According to r²SCAN, YGa2Al in Cmcm has a wavelength (dip in reflectance) of 520 nm and a reflectance (dip in reflectance) of 60 %.
At the r²SCAN level, Fe2V3 in No. 123 shows a wavelength (dip in reflectance) of 520 nm and a reflectance (dip in reflectance) of 50 %.